{"formula": "amorphous-phase AlN", "case": "one Ne atom", "xc": "r2SCAN+rVV10", "remark": "not checked against measurements; a learned potential made the glass; in some cells counted from a lower form of the glass", "migration barrier from the lowest-energy site to the highest saddle point on the most favorable path through the glass, median across 5 simulation cells [eV]": 2.78, "ZPE-corrected Ea for diffusion (energy maximum on the lowest-barrier route through the amorphous solid, relative to the deepest site, median of 5 cells) [eV]": 2.80}
{"formula": "gaseous InF3(CO)", "case": "name: carbonyltrifluoroindium", "xc": "binary-encounter-Bethe (BEB) theory on Hartree-Fock orbitals with an ωB97M-V threshold", "remark": "not checked against measurements", "⟨σ_ion v⟩ for Maxwellian electrons at kT_e = 2 eV [m³/s]": 2.2e-17, "⟨σ_ion v⟩ for Maxwellian electrons at kT_e = 3 eV [m³/s]": 3.5e-16, "⟨σ_ion v⟩ for Maxwellian electrons at kT_e = 5 eV [m³/s]": 4.1e-15, "⟨σ_ion v⟩ for Maxwellian electrons at kT_e = 10 eV [m³/s]": 3.4e-14}
{"formula": "LaSi2 (lanthanum disilicide)", "sg": "I41/amd", "case": "V_Si", "xc": "r2SCAN + transition-state theory with r2SCAN vibrations", "remark": "this method missed its lab check on diffusion in compounds", "lg D of the migrating defect in the [001] direction (c axis), D in cm² s⁻¹, 300 °C": -7.5}
{"formula": "the reaction CCC* → C2* + C* on Al/Rh-terminated RhAl(110)", "xc": "optB88-vdW//rev-vdW-DF2", "remark": "not checked against measurements", "reaction energy at infinite separation of the adsorbed species [eV]": 0.06}
{"formula": "TiAl3 (titanium trialuminide)", "sg": "I4/mmm", "case": "iron diffusing by the vacancy mechanism, Al-substitutional, in a pair with V_Al, rich limits at Δμi = 0 or zero vacancy formation energy, whichever is reached first, without other compounds", "xc": "optB86b-vdW on r2SCAN geometries", "remark": "the same calculation in r2SCAN missed its lab check; an upper bound; diffusion in real samples may be far faster", "activation energy of diffusion with equilibrium vacancies, Ti-rich [eV]": 2.53, "activation energy of diffusion with equilibrium vacancies, Al-rich [eV]": 3.07}
{"formula": "amorphous InGaZnO4 surface with OH at an areal density of 6.9 nm⁻²", "case": "surface O atom (bonded to Ga, and to Si of the adsorbate; level with the adsorbate-free surface's top heavy atom) beside the adsorbed product of the step O-SiH3* + H2O → O-SiH2(OH)* + H2 (earlier: SiH3(NiPr2) binds at O-H and loses NiPr2 as HNiPr2), surface coverage 0.86 nm⁻²", "xc": "r2SCAN ΔSCF on r2SCAN+rVV10 geometries", "remark": "its lab check passed, but had no case like this; one small patch, and a learned potential made the glass; the surface is metastable, as it has a lower form; the product may have lower forms", "O 1s binding energy (referenced to the vacuum level of the adsorbate-free surface, calibrated to one measured line) [eV]": 536.05, "binding energy offset of the oxygen 1s photoemission peak from the substrate's own peak [eV]": 1.50, "initial-state part of BE(O 1s) − BE(substrate O 1s) [eV]": 0.28, "final-state contribution to the O 1s core-level shift relative to the substrate peak [eV]": 1.22}
{"formula": "δ-ZnCl2 (100) slab", "case": "ligand transfer Cl* + HCOOH → HCOO* + HCl, which hands HCOO to a top Zn atom (originally bonded to 4 Cl), 1.82 nm² supercell", "xc": "r2SCAN+rVV10", "length of the O–Zn bond formed in the reaction, in the product geometry [angstrom]": 1.92}
{"formula": "CH2CH_ads → C2H2_ads + H_ads step on the Ru/Si-terminated surface of CsCl-type RuSi(110)", "xc": "optB88-vdW//rev-vdW-DF2", "remark": "the same calculation in rev-vdW-DF2 missed its lab check", "activation energy from the adsorbed reactant [eV]": 0.87}
{"formula": "gas-phase reaction BF3 + H2O → BF2(OH) + HF", "xc": "ωB97M-V//PBE0-D3(BJ)", "molar enthalpy of reaction, Δ_rH_m, at 298 K [kJ mol⁻¹]": 9.2, "reaction free energy at 298 K and 1 bar [kJ mol⁻¹]": 8, "reaction free energy at 500 K and 1 bar [kJ mol⁻¹]": 8, "reaction free energy at 700 K and 1 bar [kJ mol⁻¹]": 6}
{"formula": "unsupported 8-cation-layer (100) slab cleaved from ferroelectric o-Hf0.5Zr0.5O2 (Pca21)", "case": "polar axis along c, alternating Hf and Zr planes, 2 H2O adsorbed per 26 Å² surface cell on each side", "xc": "r2SCAN+rVV10", "remark": "not checked against measurements", "average cation–H2O bond length for 1-fold coordinated H2O on the positive polar surface [angstrom]": 2.31, "mean Bader charge on H2O bonded to 1 cation at the positive polar face [e]": 0.02}
{"formula": "LuRuB2", "sg": "Pnma", "case": "r²SCAN geometry, b < a < c setting", "xc": "r2SCAN + spin-orbit coupling", "Fermi velocity averaged over the Fermi surface [×10⁵ m/s]": 1.89}
{"formula": "SiO2 on Si(001) under 1.5% biaxial tension", "case": "Si atom (bonded to 1 O at 1.66 Å and 2 Si at 2.38 Å; 1.5 Å from the defect's centre; 0.9 Å into the Si from the interface) at an O vacancy (charge 0; 0.3 Å into the Si from the interface) in a stack", "xc": "r2SCAN ΔSCF on HSE06 geometries", "remark": "atoms' shifts narrowly missed their lab check; one small model of the interface; the frozen core made Si's shifts 12% too large in test molecules", "Si 2p CLS vs. the same atom with the defect absent [eV]": -0.69}
{"formula": "a shorted capacitor of tetragonal (P4mm) BaTiO3 (001) between Rh(001) electrodes", "case": "17 cation planes thick, ending in BaO, fcc Rh strained to fit the film, abrupt single-domain model", "xc": "RPBE on r2SCAN+rVV10 geometries", "remark": "not checked against measurements; a band edge may be pinned at the Fermi level", "Ez in the film (+z along the out-of-plane polarization) [MV/cm]": 1.0}
{"formula": "freestanding anatase (I41/amd) TiO2 (001) slab with 6 cation layers", "case": "cell: 2×2, cell area: 57 Å², NH3 uptake: 3 per face per cell", "xc": "r2SCAN+rVV10", "remark": "not checked against measurements; sensitive to the arrangement of H", "mean d(M–O_3c) on the lower-E_vac face [angstrom]": 1.96, "⟨q_Bader⟩ of O bound to 3 cations at the lower-E_vac surface [e]": -1.20, "⟨d(OH–cation)⟩ for OH bound to 1 cation (lower-vacuum-level surface) [angstrom]": 1.95, "average Bader charge of OH bonded to 1 cation on the surface with the lower vacuum level [e]": -0.65}
{"formula": "adsorbate-free Mo (110) facet", "case": "C atom (in C2H5; bonded to 2 H and C, and to 3 Mo of the surface) of reacted GaEt3 (split into C4H10Ga (on Mo) and C2H5 (on Mo)), surface coverage 0.89 nm⁻²", "xc": "r2SCAN ΔSCF on r2SCAN+rVV10 geometries", "remark": "not checked against measurements; other products may be lower", "core-level C 1s binding-energy shift (relative to C bonded to 2 H, C and Ga in gaseous GaEt3, after adding the adsorbate-free surface's work function) [eV]": -0.25, "initial-state part of the C 1s shift (relative to C bonded to 2 H, C and Ga in gaseous GaEt3, after adding the adsorbate-free surface's work function) [eV]": 2.57, "final-state (screening) part of the C 1s shift (relative to C bonded to 2 H, C and Ga in gaseous GaEt3, after adding the adsorbate-free surface's work function) [eV]": -2.82}
{"formula": "W(C6H6)* → W* + C6H6* on Si-terminated WSi2(112) in its tetragonal structure", "xc": "optB88-vdW//rev-vdW-DF2", "remark": "this method puts whole depositions too far uphill", "reaction energy at infinite separation of the adsorbed species [eV]": 1.61}
{"formula": "AlSb (aluminum antimonide)", "sg": "F-43m", "case": "1/2[1-10](110) slip", "xc": "r2SCAN meta-GGA", "remark": "not checked against measurements", "unstable stacking fault energy γ_usf with in-plane relaxation also allowed [mJ/m²]": 1184, "fractional slip displacement at the energy maximum, with lateral as well as normal relaxation": 0.5}
{"formula": "amorphous GaZnO_x (Ga/Zn = 1/2)", "case": "O atom (neighbours Ga at 1.83 Å (which has 4 O), Zn at 1.93 Å (4 O), Zn at 2.00 Å (4 O); 2.56 Å from the defect) at interstitial H (charge 0; as H on metal; nearest metals Zn at 1.9 Å, Zn at 1.9 Å, Zn at 2.8 Å, Ga at 2.9 Å and Ga at 3.4 Å)", "xc": "r2SCAN meta-GGA", "remark": "a learned potential made the glass; the structure isn't a minimum in HSE06; this form is never the stable one in HSE06", "¹⁷O Fermi contact term [MHz]": -9.7, "smallest-magnitude principal value of the ¹⁷O hyperfine tensor [MHz]": -1.1, "¹⁷O hyperfine principal value (intermediate in magnitude) [MHz]": -1.2, "largest-magnitude ¹⁷O A-tensor principal component [MHz]": -26.8}
{"formula": "elementary step RhCl2* + H* → RhCl* + HCl* on Rh(111)", "xc": "RPBE//rev-vdW-DF2", "remark": "this method puts whole depositions too far uphill", "reaction energy at infinite separation of the adsorbed species [eV]": 1.46}
{"formula": "amorphous oxide with a metal composition of In:Ga:Zn = 1:3:2", "case": "O atom (of a hydroxyl; neighbours Ga at 1.84 Å (which has 4 O), In at 2.17 Å (6 O); H at 0.997 Å; 1.0 Å from the defect) at interstitial H (charge +1; as a hydroxyl; nearest metals Zn at 2.4 Å, Ga at 2.4 Å, In at 2.7 Å, Zn at 3.1 Å and In at 3.1 Å)", "xc": "LAK with a full core hole on r2SCAN geometries", "remark": "such values missed their lab check; a learned potential made the glass", "O K-edge XAS onset shift vs. the same atom in the defect-free structure [eV]": 1.83, "change in oxygen K-edge X-ray absorption centroid energy from that of the same atom without the defect [eV]": 1.09}
{"formula": "polar orthorhombic (Pca21) ZrO2 with Y on 12.5% of the cation sites and compensating vacancies on 3.12% of the O sites, with the dopants filling adjacent cation planes in turn, normal to the polar phase's b axis", "case": "stress-free, Zr28Y4O62 cell", "xc": "r2SCAN meta-GGA", "remark": "the polar phase is strongly distorted", "average low-frequency dielectric constant at constant strain": 28.1, "mean electronic dielectric constant": 4.85, "εaa(0) at fixed strain, a being the long axis": 22.6, "constant-strain static dielectric constant, b-axis component": 28.2, "static dielectric constant along the polar c axis at fixed strain": 33.4}
{"formula": "a-SiO2 with 4.1 surface OH sites per nm²", "case": "band of the O-H stretch of hydrogen-bonded OH bonded to Si (the lower in wavenumber of 2 such; one mode per cell) at the reacting site before the step O-H* + O-SiH3* → (O)2SiH2* + H2 (earlier: SiH3(NiPr2) binds at O-H and loses NiPr2 as HNiPr2), 1.5 nm² surface cell", "xc": "r2SCAN+rVV10", "remark": "such values missed their lab check in r2SCAN+rVV10; one small patch, and a learned potential made the glass; rough for a hydrogen-bonded group", "0→1 transition wavenumber (Morse oscillator estimate) [cm^-1]": 3219}
{"formula": "La3RuI3", "sg": "P21/m", "case": "r²SCAN geometry, b < a < c setting", "xc": "PBEsol + Boltzmann transport with a constant mean free path", "remark": "the same calculation in r2SCAN missed its lab check; without dispersion, so weakly bound layers or chains may lie too far apart; its Fermi surface is small, so slight doping could change this greatly; it has a gap, or nearly one, in some functional, so may be no metal; so anisotropic that a polycrystal's value can lie far from the mean", "apparent carrier concentration from the magnitude of the mean Hall coefficient at 295 K [×10²² cm⁻³]": 0.0216, "ratio of Hall mobility to mean free path (in nm) at 295 K [cm²/Vs]": 17.0}
{"formula": "reaction Al(CH3CH(CH3)O)(C2H5)* → Al(CH3CH(CH3)O)* + C2H5* on Al-terminated γ-TiAl(110)", "xc": "optB88-vdW//rev-vdW-DF2", "remark": "this method puts whole depositions too far uphill", "reaction energy at infinite separation of the adsorbed species [eV]": 0.88}
{"formula": "aqueous conversion of [Pb(NO3)(H2O)4]⁺ (roughly square pyramidal, singlet, ligand bound by 1 O) to [Pb(NO3)(H2O)2]⁺ (pyramidal, with the ion at the apex, singlet, ligand bound by 2 O)", "case": "balanced by liquid water; ligand, in any protonation state: nitrate", "xc": "ωB97M-V/SMD//B3LYP-D4 with no outer waters", "remark": "not checked against measurements", "ΔG° at 25 °C [kJ mol⁻¹]": -13.2}
{"formula": "W native oxide, modeled as a-WO3 with 4.1 OH/nm²", "case": "tetrakis(dimethylamido)hafnium adsorbed on a full inhibitor layer of acetic acid (bound by AcOH + OH* → C2H3O2* + H2O; 3.4 per nm²), surface cell area 1.46 nm²", "xc": "transition-state theory on r2SCAN+rVV10", "remark": "not checked against measurements; may be too low, as electrons probably enter the slab's coarsely sampled conduction band; one patch of a glass that a learned potential made; with estimated vibrations", "kB T² d ln k_des/dT for molecular desorption at 250 °C [eV]": 1.38, "log10 of the pre-exponential for desorption of the adsorbed molecule without reaction, in s⁻¹, at 250 °C": 22.6, "log10 of the molecular desorption rate constant in s⁻¹ at 150 °C": 6.2, "log10 of the molecular desorption rate constant in s⁻¹ at 250 °C": 9.3, "log10 of the molecular desorption rate constant in s⁻¹ at 350 °C": 11.5}
{"formula": "one adsorbed osmium atom on the (0001) surface of Os", "xc": "DFT (PBEsol)", "remark": "the same calculation in r2SCAN+rVV10 missed its lab check on barriers", "minimum activation energy for surface diffusion by hopping [eV]": 0.801}
{"formula": "gas-phase reaction [La(NEtMe)3]2 → 2 La(NEtMe)3", "xc": "a collision-limit estimate on r2SCAN-D4//PBE0-D3(BJ)", "remark": "not checked against measurements", "upper bound on log10(k∞/s⁻¹) at 200 °C": -0.7, "upper bound on log10(k∞/s⁻¹) at 300 °C": 3.0, "upper bound on log10(k∞/s⁻¹) at 400 °C": 5.6}
{"formula": "amorphous oxide with a metal composition of In:Ga:Zn = 1:1:2", "case": "random atom, undefected", "xc": "LAK ΔSCF on r2SCAN geometries", "remark": "not checked against measurements; a learned potential made the glass", "average O 1s binding energy shift of the 4 O atoms coordinated by 2 In, 1 Ga and 1 Zn, with respect to the O average in the defect-free film [eV]": 0.09, "O 1s core-level binding energy shift relative to the O average in the defect-free film, averaged over the 3 sites bonded to 2 In and 2 Zn [eV]": -0.16, "average O 1s binding energy shift of the 7 O atoms coordinated by 1 In, 1 Ga and 1 Zn, with respect to the O average in the defect-free film [eV]": -0.21, "average O 1s binding energy shift of the 4 O atoms coordinated by 1 In, 1 Ga and 2 Zn, with respect to the O average in the defect-free film [eV]": -0.15, "O 1s core-level binding energy shift relative to the O average in the defect-free film, averaged over the 8 sites bonded to 1 In and 3 Zn [eV]": -0.17, "O 1s BE shift vs. the defect-free film's O mean (average of the 3 sites with 4 Zn as bonded neighbors) [eV]": -0.05}
{"formula": "Ru(0001), with a quarter layer of O in hcp hollows (2×2)", "case": "N atom (bonded to 2 C and Zr, and to Ru of the surface) of intact adsorbed ZrCp(NMe2)3, coverage 0.99 per nm²", "xc": "r2SCAN ΔSCF on r2SCAN+rVV10 geometries", "remark": "not checked against measurements", "N 1s core-level shift with respect to N bound to 2 C and Zr in gaseous ZrCp(NMe2)3 after adding the adsorbate-free surface's work function [eV]": 0.30, "initial-state part of the N 1s shift (relative to N bonded to 2 C and Zr in gaseous ZrCp(NMe2)3, after adding the adsorbate-free surface's work function) [eV]": 2.59, "final-state (screening) part of the N 1s shift (relative to N bonded to 2 C and Zr in gaseous ZrCp(NMe2)3, after adding the adsorbate-free surface's work function) [eV]": -2.29}
{"formula": "aqueous conversion of [TiO(C4H6O6)(H2O)4]²⁺ (distorted octahedral, singlet, ligand bound by 1 carboxyl O, protonated at alcohol O ×2 and carboxyl O ×2) to [Ti(C4H5O6)(OH)(H2O)3]²⁺ (octahedral, singlet, ligand bound by 1 alcohol O and 1 carboxyl O, protonated at alcohol O and carboxyl O ×2)", "case": "balanced by liquid water; ligand, in any protonation state: L-tartrate", "xc": "PBE0-D3(BJ)/SMD//B3LYP-D4 with no outer waters", "remark": "not checked against measurements", "ΔG° at 25 °C [kJ mol⁻¹]": -14.8}
{"formula": "CeO2 (cerium dioxide)", "sg": "Fm-3m", "case": "CaF2-type, under pure shear stress on (111) along [11-2]", "xc": "DFT (PBEsol)", "remark": "not checked against measurements; in r2SCAN an instability sets in before the peak", "critical engineering shear strain at the stress peak [%]": 28}